Calculated properties

1. MgLaZnIn2 in I-4m2, Ag substituting for In, 1 in 10: PET-MAD-S 1.6 (machine-learned potential) substitution energy 0.35 eV
2. Ba$_2$Sr$_7$ in P$\bar{3}$m1, neutral barium vacancy defect (Vac$_{Ba}$), supercell size: 36 atoms, chemical potential limit: Ba-rich: hybrid DFT (HSE06) (remark: doubtful: it includes the strain energy of another functional's geometry) E$_f$ 0.73 eV
3. SnHg$_3$Se$_4$ in I$\bar{4}$2m, aluminum incorporated on the tin sublattice (Al$_{Sn}$), 1 out of 4: DFT (PBEsol) substitution energy -0.99 eV
4. BaAgSi in Immm, neutral silicon-on-silver antisite defect (Si$_{Ag}$), 24-atom host supercell, chemical potentials taken from the elemental phases: hybrid DFT (HSE06) (remark: doubtful: it includes the strain energy of another functional's geometry) E$_f$ -0.53 eV
5. AgAlSTe in I2$_1$2$_1$2$_1$: AM05 calculated bandgap energy 1.07 eV
6. Ba$_3$Sr$_3$Ir$_3$AlGa$_2$ in Cm: PET-OMat-S (machine-learned potential) G$_H$ 6.78 GPa, isotropic Young's modulus in the Voigt–Reuss–Hill (VRH) scheme 17.95 GPa, ω$_{max}$(Γ) of the simulation cell 312.0 cm⁻¹, energy relative to the composition-weighted average of BaSrIrGa and BaSrIrAl in their R3m forms -1.972 meV/atom, ν$_H$ 0.323, polycrystalline longitudinal sound velocity 2.145 km s⁻¹
7. BaPdGa6 in P4/mmm, In substituting for Pd, 1 in 4: rev-vdW-DF2 (remark: doubtful: it includes the strain energy of another functional's geometry) substitution energy 1.47 eV
8. Si$_3$Ge$_2$Sn in Pm: r²SCAN0+SOC calculated max. energy gap near E$_F$ 1.330 eV, calculated gap between the highest occupied and lowest unoccupied levels 1.330 eV
9. zirconium diiodide (ZrI$_2$), chlorine incorporated on the iodine sublattice (Cl$_{I}$) (site 1 of 2) in a sheet, 1 out of 24: DFT (PBEsol) substitution energy -0.79 eV
10. Mg4In2AsPN8 in Pm: DFT (PBEsol) (remark: doubtful) hole effective mass (harmonic mean over directions) 1.614 m₀
11. PbBiPO5 in P-1: DFT (r2SCAN) formation energy per atom -1.93 eV per atom
12. Ga4Ag4TeSSe6 in P1: PET-OMat-S (machine-learned potential) formation energy per atom -0.34 eV per atom
13. La$_2$Ni$_4$GeSb$_3$ in P$\bar{4}$m2, silicon incorporated on the antimony sublattice (Si$_{Sb}$) (4-fold site), 1 out of 12: PET-MAD-S 1.6 (machine-learned potential) substitution energy -0.32 eV
14. parkerite-type Rh$_3$Bi$_2$Se$_2$, chlorine incorporated on the selenium sublattice (Cl$_{Se}$), 1 out of 8: HISS DOS within ~0.4 eV of E$_F$ 0.327 states/eV per atom
15. Yb2OS2 in P21/c, (010) surface, 13.4 Å film: GAM (remark: 4f levels left out) electron affinity χ 3.28 eV
16. NaScP$_2$S$_6$ in Fdd2, magnesium incorporated on the scandium sublattice (Mg$_{Sc}$), 1 out of 4: DFT (PBEsol) total spin magnetic moment of the cell 0.925 μ_B, maximum atom-resolved spin moment 0.054 μ_B
17. SnGe$_7$ in Pm, phosphorus incorporated on the germanium sublattice (P$_{Ge}$) (site 14 of 14), x_P = 7.14%: rev-vdW-DF2 DOS within ~0.4 eV of E$_F$ 0.209 states/eV per atom
18. In$_2$Ga$_2$P$_3$As in P1, neutral gallium vacancy defect (Vac$_{Ga}$) (site 4 of 4), 32-atom host supercell, chemical potentials taken from the elemental phases: PET-OMat-S (machine-learned potential) E$_f$ 3.51 eV
19. LuAuSi in P$\bar{6}$m2, indium incorporated on the silicon sublattice (In$_{Si}$), 1 out of 8: DFT (r2SCAN) DOS within ~0.4 eV of E$_F$ 0.181 states/eV per atom
20. Cu$_3$Nb$_2$O$_8$ in P$\bar{1}$, cobalt incorporated on the niobium sublattice (Co$_{Nb}$), 1 out of 4: DFT (PBEsol) (remark: not the ground state) DOS within ~0.4 eV of E$_F$ 0.421 states/eV per atom, spin polarisation near the Fermi level -15.54 %, total spin magnetic moment of the cell 2.1 μ_B, maximum atom-resolved spin moment 0.730 μ_B
21. BaSr$_3$Rh$_2$H$_{10}$ in Pmm2: hybrid DFT (HSE06) average distance between Ba and its 10 nearest neighbours 2.796 Å
22. CaAgCuSi$_2$ in I$\bar{4}$m2: DFT (PBEsol) min. optical phonon freq. at Γ (imag. as negative) 106.0 cm⁻¹
23. Ti$_2$Sb$_2$TeSe in Imm2: PET-MAD-S 1.6 (machine-learned potential) energy relative to the composition-weighted average of TiSbTe and TiSbSe in their Immm forms 18.19 meV/atom
24. Zr3TiNi4In2Sb2 in C2: DFT (r2SCAN) energy relative to the composition-weighted average of Ti$_2$Ni$_2$InSb and Zr$_2$Ni$_2$InSb in their I$\bar{4}$2d forms 11.63 meV/atom